DFT results

| formula | space group | case | experimental value | functional | remark | result |
|---|---|---|---|---|---|---|
| rock-salt SnSe | Fm-3m, #225 | Au_{Sn} defect, sublattice concentration 1/16 | - | PBE | doubtful | substitution energy 1.17 eV |
| trigonal tungsten molybdenum nitride WMoN2 | P3m1, #156 | - | - | AM05 | - | density of states within about 0.4 eV of the Fermi level 0.396 states/eV per atom |
| trigonal Au-Cu-Sn compound AuCuSn2(10-10) surface | P-3m1, #164 | 11.0 Å slab | - | PBEsol | - | surface energy 0.82 J/m² |
| monoclinic magnesium tin oxide MgSnO2 | Pm, #6 | v_{O} (q = 0) defect (site 4 of 6), 24-atom supercell, elemental reference states | - | SevenNet-l3i5 (machine-learned potential) | doubtful: it includes the strain energy of another functional's geometry | formation energy 5.19 eV |
| monoclinic In3Al2AsSb4 | Cm, #8 | Al_{In} (q = 0) defect (site 3 of 3), 30-atom supercell, elemental reference states | - | PBE | doubtful | formation energy -0.10 eV |
| trigonal hafnium titanium nitride HfTi2N3 | P-3m1, #164 | v_{Hf} (q = 0) defect, periodic cell with 24 atoms | - | RPBE | - | density of states within about 0.4 eV of the Fermi level 0.355 states/eV per atom |
| orthorhombic indium aluminum nitride InAlN2(010) surface | Pmc21, #26 | 11.6 Å slab | Al0.5In0.5N (alloy, wurtzite, P63mc): optical gap = 2.56 eV (film, sputtered on sapphire, degenerate n-type 10^20-10^21 cm-3, Burstein-Moss shifted) | PBE | - | calculated band gap 0.89 eV |
| B1 ZnO(110) surface | - | 7.7 Å slab | - | PBE | - | mean distance to the nearest neighbour 2.084 Å; distance between the film's outermost nuclei 6.000 Å; shortest distance between two atoms 2.061 Å |
| trigonal WMo3S7Te | P3m1, #156 | vanadium-on-molybdenum substitution (site 3 of 3), sublattice concentration 1/9 | - | PBE+D3(BJ) | - | lattice constant a 3.189 Å; lattice constant c 24.50 Å; mean distance from the doped site to its 6 nearest neighbours 2.495 Å; change in volume per atom -0.555 % |
| BaLaAuSi3 | Amm2 | Bi substituting for Si (site 1 of 6), 1 in 12 | - | r2SCAN | - | lattice constant a 4.339 Å; lattice constant b 9.325 Å; lattice constant c 14.94 Å; mean distance from the doped site to its 3 nearest neighbours 2.793 Å; change in volume per atom 3.407 % |
| MgAl4 | C2/m | - | - | MEAM (force field) | - | lowest optical phonon at the zone centre (negative if imaginary) 144.2 cm⁻¹ |
| monoclinic Ge2BiSb3Te8 | Pm, #6 | isolated sheet, 1L | - | rev-vdW-DF2 | - | formation energy -0.07 eV per atom |
| orthorhombic Mg2Hg2SeTe3 | Pmm2, #25 | Sb_{Te} defect (site 2 of 2), 16.7% Sb doping | - | LDA | doubtful | net spin moment of the cell 0.475 μB; largest spin moment on one atom 0.079 μB |
| cubic diamond (C) | - | (111)-oriented surface, hydrogen-terminated film, 16.5 Å thick | bulk C (diamond II, Fd-3m): band gap = 5.47 eV | HSE06@PBE | - | calculated band gap 3.25 eV |
| hexagonal tantalum niobium carbide Ta3NbC4 | P-6m2, #187 | - | - | r2SCAN | - | density of states within about 0.4 eV of the Fermi level 0.382 states/eV per atom |
| Hf3N4 | I-43d | neutral Hf vacancy, 28-atom cell | undoped Hf3N4 (cubic Th3P4 type, I-43d): band gap = 1.8 eV (nearly direct; spectroscopy combined with theory, soft X-ray spectroscopy) | HSE06 | - | calculated widest gap near the Fermi level 2.795 eV; calculated gap between filled and empty levels 0.000 eV |
| stishovite (SiO2) | - | (100)-oriented surface, 6.3 Å slab | SiO2 (amorphous): mean surface energy = 0.26 J/m² (296 K, total surface energy (enthalpy), heat of solution) | PBEsol | - | surface energy 1.29 J/m² |
| cubic sodium lithium fluoride NaLi7F8 | Fm-3m, #225 | - | - | PBEsol | - | calculated band gap 8.43 eV |
| Ga5P4As | Imm2 | (100) surface, 7.9 Å film | - | PBE | - | mean distance to the nearest neighbour 2.369 Å; distance between the film's outermost nuclei 6.620 Å; shortest distance between two atoms 2.347 Å |
| monoclinic hafnium zirconium titanium oxide HfZrTi2O8 | Pm, #6 | - | - | PBEsol | - | mean distance from Zr to its 5 nearest neighbours 2.032 Å; mean distance from Hf to its 5 nearest neighbours 2.012 Å |
| orthorhombic tin silicide SnSi5(010) surface | Imm2, #44 | hydrogen-terminated film, 17.8 Å thick | - | PBEsol | - | surface energy relative to the bulk and H2 molecules 0.187 J/m² |
| orthorhombic Ru-Al compound Ru3Al(010) surface | Immm, #71 | 4.3 Å slab | - | SevenNet-l3i5 (machine-learned potential) | - | surface energy 2.07 J/m² |
| orthorhombic SnSi3O8 | Cmmm, #65 | v_{Si} (q = 0) defect (site 1 of 2), periodic cell with 24 atoms | - | LDA | doubtful: the moment doesn't fit the electron count, so bands are partly filled on this k-mesh | calculated widest gap near the Fermi level 3.027 eV; calculated gap between filled and empty levels 0.000 eV |
| orthorhombic TaNbAsP | Imm2, #44 | Sn_{As} defect, 11.1% Sn doping | - | LDA | - | density of states within about 0.4 eV of the Fermi level 0.275 states/eV per atom |